Computed values

SiHF3_ad → SiF3_ad + H_ad on PtSi (011) (Si-terminated, axes b < a < c) by harmonic transition-state theory on rev-vdW-DF2 (remark: this method missed its lab check on barriers) → base-10 logarithm of the forward reaction rate constant in s⁻¹ at 200 °C 8.2, base-10 logarithm of the forward reaction rate constant in s⁻¹ at 300 °C 8.8, base-10 logarithm of the forward reaction rate constant in s⁻¹ at 400 °C 9.2, log10 of the reverse rate constant in s⁻¹ at 300 °C, per site at unit coverages -0.6, log10 of the fraction of gas-phase collisions with the surface that lead to reaction at 300 °C -4.7
W(CH3)4* → W(CH3)3* + CH3* on W(110) by harmonic transition-state theory on rev-vdW-DF2 (remark: this method missed its lab check on barriers) → base-10 logarithm of the forward reaction rate constant in s⁻¹ at 200 °C 12.5, base-10 logarithm of the forward reaction rate constant in s⁻¹ at 300 °C 12.6, base-10 logarithm of the forward reaction rate constant in s⁻¹ at 400 °C 12.7, log10 of the reverse rate constant in s⁻¹ at 300 °C, per site at unit coverages 6.4
the reaction Ti(NH2)F4* → TiF4* + NH2* on N/Ti-terminated TiN(100) by harmonic transition-state theory on RPBE//rev-vdW-DF2 → base-10 logarithm of the forward reaction rate constant in s⁻¹ at 200 °C -0.1, base-10 logarithm of the forward reaction rate constant in s⁻¹ at 300 °C 2.2, base-10 logarithm of the forward reaction rate constant in s⁻¹ at 400 °C 3.8, log10 of the reverse rate constant in s⁻¹ at 300 °C, per site at unit coverages 5.7
the reaction MoO(C2H5)Cl2* → MoOCl2* + C2H5* on Mo(110) by harmonic transition-state theory on RPBE//rev-vdW-DF2 (remark: the saddle is mainly another motion than the bond's breaking; further bonds break past the saddle) → base-10 logarithm of the forward reaction rate constant in s⁻¹ at 200 °C 8.0, base-10 logarithm of the forward reaction rate constant in s⁻¹ at 300 °C 8.7, base-10 logarithm of the forward reaction rate constant in s⁻¹ at 400 °C 9.2, log10 of the reverse rate constant in s⁻¹ at 300 °C, per site at unit coverages 5.8
the reaction SiCl* → Cl* + Si* on Si-terminated tetragonal MoSi2(112) precovered with 4.8 Si per nm², 1.24 nm² cell by harmonic transition-state theory on rev-vdW-DF2 (remark: this method missed its lab check on clean surfaces' barriers; the barrier may be far too high, as the path may not begin at the reactant's lowest pose; the surface itself rearranges; a lower path, on which other bonds change too, may exist) → base-10 logarithm of the forward reaction rate constant in s⁻¹ at 200 °C 2.2, base-10 logarithm of the forward reaction rate constant in s⁻¹ at 300 °C 4.1, base-10 logarithm of the forward reaction rate constant in s⁻¹ at 400 °C 5.4
the reaction SiCl2F2* → SiClF2* + Cl* on Co/Si-terminated CoSi(100) by harmonic transition-state theory on optB88-vdW//rev-vdW-DF2 (remark: the same calculation in rev-vdW-DF2 missed its lab check on barriers; an adsorbed state has a lower form, perhaps behind a barrier; DFT didn't follow the whole path) → base-10 logarithm of the forward reaction rate constant in s⁻¹ at 200 °C 8.5, base-10 logarithm of the forward reaction rate constant in s⁻¹ at 300 °C 9.1, base-10 logarithm of the forward reaction rate constant in s⁻¹ at 400 °C 9.5
decomposition of chemisorbed or physisorbed CH3C(O)CC(CH3)O to surface-bound CH3CCC(CH3)O and O on Al/Ni-terminated NiAl(110) by harmonic transition-state theory on optB88-vdW//rev-vdW-DF2 (remark: the same calculation in rev-vdW-DF2 missed its lab check on barriers) → base-10 logarithm of the forward reaction rate constant in s⁻¹ at 200 °C 5.9, base-10 logarithm of the forward reaction rate constant in s⁻¹ at 300 °C 7.1, base-10 logarithm of the forward reaction rate constant in s⁻¹ at 400 °C 7.9, log10 of the reverse rate constant in s⁻¹ at 300 °C, per site at unit coverages 4.2
MoO(OH)Br2* → MoOBr2* + OH* on the Mo/N-terminated β-Mo2N(001) surface by harmonic transition-state theory on rev-vdW-DF2 (remark: this method missed its lab check on barriers) → base-10 logarithm of the forward reaction rate constant in s⁻¹ at 200 °C 2.8, base-10 logarithm of the forward reaction rate constant in s⁻¹ at 300 °C 4.7, base-10 logarithm of the forward reaction rate constant in s⁻¹ at 400 °C 6.0, log10 of the reverse rate constant in s⁻¹ at 300 °C, per site at unit coverages 11.6
dissociation of adsorbed SiH3SiH into adsorbed SiH3 and SiH on the Si-terminated CoSi2(111) surface by harmonic transition-state theory on optB88-vdW//rev-vdW-DF2 (remark: the same calculation in rev-vdW-DF2 missed its lab check on barriers; an earlier saddle may be higher) → base-10 logarithm of the forward reaction rate constant in s⁻¹ at 200 °C 6.2, base-10 logarithm of the forward reaction rate constant in s⁻¹ at 300 °C 7.2, base-10 logarithm of the forward reaction rate constant in s⁻¹ at 400 °C 7.9, log10 of the reverse rate constant in s⁻¹ at 300 °C, per site at unit coverages 4.1
TaI3(ads) → TaI2(ads) + I(ads) on ε-TaN(10-11) (N termination) by harmonic transition-state theory on RPBE//rev-vdW-DF2 → base-10 logarithm of the forward reaction rate constant in s⁻¹ at 200 °C 11.9, base-10 logarithm of the forward reaction rate constant in s⁻¹ at 300 °C 12.0, base-10 logarithm of the forward reaction rate constant in s⁻¹ at 400 °C 12.0, log10 of the reverse rate constant in s⁻¹ at 300 °C, per site at unit coverages 9.9
the reaction CHCHCC* → C2H2* + C2* on Al/Rh-terminated RhAl(110) by harmonic transition-state theory on rev-vdW-DF2 (remark: this method missed its lab check on barriers) → base-10 logarithm of the forward reaction rate constant in s⁻¹ at 200 °C -2.5, base-10 logarithm of the forward reaction rate constant in s⁻¹ at 300 °C 0.2, base-10 logarithm of the forward reaction rate constant in s⁻¹ at 400 °C 2.0, log10 of the reverse rate constant in s⁻¹ at 300 °C, per site at unit coverages 0.0
the reaction CHC* + O* → C2* + OH* on Ru(10-15) by harmonic transition-state theory on rev-vdW-DF2 (remark: this method missed its lab check on barriers; a lower path, on which other bonds change too, may exist) → log10 of the forward rate constant in site⁻¹ s⁻¹ at 200 °C and unit coverages -8.5, log10 of the forward rate constant in site⁻¹ s⁻¹ at 300 °C and unit coverages -4.8, log10 of the forward rate constant in site⁻¹ s⁻¹ at 400 °C and unit coverages -2.1, log10 of the reverse rate constant in s⁻¹ at 300 °C, per site at unit coverages -1.9
step in which adsorbed Al(C2H5)2 and adsorbed TiI4 react to give adsorbed Al(C2H5)2I and adsorbed TiI3 on Al-terminated Al3Ti(110) by harmonic transition-state theory on RPBE//rev-vdW-DF2 (remark: the saddle is only one stage's, and another may be higher; DFT didn't follow the whole path) → log10 of the forward rate constant in site⁻¹ s⁻¹ at 200 °C and unit coverages 7.4, log10 of the forward rate constant in site⁻¹ s⁻¹ at 300 °C and unit coverages 8.2, log10 of the forward rate constant in site⁻¹ s⁻¹ at 400 °C and unit coverages 8.7, log10 of the reverse rate constant in s⁻¹ at 300 °C, per site at unit coverages 8.3
surface reaction CHOH* → HCO* + H* on the Si-terminated MnP-type RhSi(011) surface (axes b < a < c) by harmonic transition-state theory on optB88-vdW//rev-vdW-DF2 (remark: the same calculation in rev-vdW-DF2 missed its lab check on barriers) → base-10 logarithm of the forward reaction rate constant in s⁻¹ at 200 °C 9.8, base-10 logarithm of the forward reaction rate constant in s⁻¹ at 300 °C 10.4, base-10 logarithm of the forward reaction rate constant in s⁻¹ at 400 °C 10.9, log10 of the reverse rate constant in s⁻¹ at 300 °C, per site at unit coverages 6.0
reaction CH3CH2CHC* → CH3CHCHC* + H* on Si-terminated ZrSi2(021) (axes c < a < b) by harmonic transition-state theory on RPBE//rev-vdW-DF2 → base-10 logarithm of the forward reaction rate constant in s⁻¹ at 200 °C 2.1, base-10 logarithm of the forward reaction rate constant in s⁻¹ at 300 °C 3.9, base-10 logarithm of the forward reaction rate constant in s⁻¹ at 400 °C 5.2, log10 of the reverse rate constant in s⁻¹ at 300 °C, per site at unit coverages 2.2
reaction W(CH3C(CH2)(CH3)N)((CH3)3CN)(N(CH3)2)2* → W((CH3)3CN)(N(CH3)2)2* + CH3C(CH2)(CH3)N* on Si-terminated tetragonal WSi2(112) by harmonic transition-state theory on rev-vdW-DF2 (remark: this method missed its lab check on barriers) → base-10 logarithm of the forward reaction rate constant in s⁻¹ at 200 °C -3.5, base-10 logarithm of the forward reaction rate constant in s⁻¹ at 300 °C -0.8, base-10 logarithm of the forward reaction rate constant in s⁻¹ at 400 °C 1.1, log10 of the reverse rate constant in s⁻¹ at 300 °C, per site at unit coverages -11.3
formation of SiN(CH3)2* and an adsorbed fluorine atom from SiFN(CH3)2* on silicon-terminated C49-type TiSi2(021) (Miller indices for a < c < b) by harmonic transition-state theory on RPBE//rev-vdW-DF2 → base-10 logarithm of the forward reaction rate constant in s⁻¹ at 200 °C 7.3, base-10 logarithm of the forward reaction rate constant in s⁻¹ at 300 °C 8.5, base-10 logarithm of the forward reaction rate constant in s⁻¹ at 400 °C 9.4, log10 of the reverse rate constant in s⁻¹ at 300 °C, per site at unit coverages 4.9
reaction Al(CH3)2Cl* + ScBr3* → Al(CH3)2BrCl* + ScBr2* on the Al/Sc-terminated Al3Sc(111) surface by harmonic transition-state theory on RPBE//rev-vdW-DF2 (remark: a lower path, on which other bonds change too, may exist; only an estimate, as no saddle converged) → log10 of the forward rate constant in site⁻¹ s⁻¹ at 200 °C and unit coverages 1.3, log10 of the forward rate constant in site⁻¹ s⁻¹ at 300 °C and unit coverages 3.4, log10 of the forward rate constant in site⁻¹ s⁻¹ at 400 °C and unit coverages 4.9, log10 of the reverse rate constant in s⁻¹ at 300 °C, per site at unit coverages 11.3
decomposition of chemisorbed or physisorbed CH3O to surface-bound CH3 and O on Al/Ir-terminated IrAl(110) by harmonic transition-state theory on r²SCAN+rVV10//rev-vdW-DF2 (remark: the same calculation in rev-vdW-DF2 missed its lab check on barriers) → base-10 logarithm of the forward reaction rate constant in s⁻¹ at 200 °C -3.4, base-10 logarithm of the forward reaction rate constant in s⁻¹ at 300 °C -0.5, base-10 logarithm of the forward reaction rate constant in s⁻¹ at 400 °C 1.6, log10 of the reverse rate constant in s⁻¹ at 300 °C, per site at unit coverages -4.3
CNH(a) → CN(a) + H(a) on the Al-terminated (001) face of θ-CuAl2 by harmonic transition-state theory on rev-vdW-DF2 (remark: this method missed its lab check on barriers; the surface itself rearranges) → base-10 logarithm of the forward reaction rate constant in s⁻¹ at 200 °C 4.5, base-10 logarithm of the forward reaction rate constant in s⁻¹ at 300 °C 6.1, base-10 logarithm of the forward reaction rate constant in s⁻¹ at 400 °C 7.2, log10 of the reverse rate constant in s⁻¹ at 300 °C, per site at unit coverages 5.1
CNH* → CN* + H* on Si-terminated TiSi(210) (b < c < a) by harmonic transition-state theory on r²SCAN+rVV10//rev-vdW-DF2 (remark: the same calculation in rev-vdW-DF2 missed its lab check on barriers) → base-10 logarithm of the forward reaction rate constant in s⁻¹ at 200 °C 4.4, base-10 logarithm of the forward reaction rate constant in s⁻¹ at 300 °C 6.1, base-10 logarithm of the forward reaction rate constant in s⁻¹ at 400 °C 7.3, log10 of the reverse rate constant in s⁻¹ at 300 °C, per site at unit coverages 4.3
detachment of the CCHCHCHCH ring from Co(cyclo[CCHCHCHCH])(CO)2* on Co(0001), with the ring and Co(CO)2 both remaining adsorbed by harmonic transition-state theory on rev-vdW-DF2 (remark: this method missed its lab check on barriers) → base-10 logarithm of the forward reaction rate constant in s⁻¹ at 200 °C 4.4, base-10 logarithm of the forward reaction rate constant in s⁻¹ at 300 °C 5.9, base-10 logarithm of the forward reaction rate constant in s⁻¹ at 400 °C 6.9, log10 of the reverse rate constant in s⁻¹ at 300 °C, per site at unit coverages 10.5
CH3N(CH2)CH2CH2N(CH3)CH3* dissociation into CH3N(CH3)CH2CH2NCH3* and CH2* on the Ni/Si-terminated NiSi(111) surface by harmonic transition-state theory on optB88-vdW//rev-vdW-DF2 (remark: the same calculation in rev-vdW-DF2 missed its lab check on barriers) → base-10 logarithm of the forward reaction rate constant in s⁻¹ at 200 °C 6.2, base-10 logarithm of the forward reaction rate constant in s⁻¹ at 300 °C 7.5, base-10 logarithm of the forward reaction rate constant in s⁻¹ at 400 °C 8.4, log10 of the reverse rate constant in s⁻¹ at 300 °C, per site at unit coverages -2.7
dissociation step *Rh(CH2CHCH2)3 → *Rh(CH2CHCH2)2 + *CH2CHCH2 on H/Rh(111) with 12.7 H atoms per nm² already on the surface, 1.57 nm² surface supercell by harmonic transition-state theory on rev-vdW-DF2 (remark: this method missed its lab check on clean surfaces' barriers; DFT didn't follow the whole path; may be too fast, as any rise to the separated fragments isn't counted) → base-10 logarithm of the forward reaction rate constant in s⁻¹ at 200 °C 10.2, base-10 logarithm of the forward reaction rate constant in s⁻¹ at 300 °C 10.6, base-10 logarithm of the forward reaction rate constant in s⁻¹ at 400 °C 10.9